{"compound": "YLaAl2O6", "space_group": "P-3m1", "method": "DFT-PBEsol", "hole mass (harmonic mean over directions) [m_e]": 1.673}
{"compound": "GeSb2S2Te2", "system": "nanosheet, isotropic in-plane strain of +0.8%", "method": "rVV10", "hole mass (harmonic mean over directions) [m_e]": 1.564, "energy relative to the unstrained cell [meV/atom]": 0.944, "mean in-plane stress, positive in tension [N/m]": 0.888}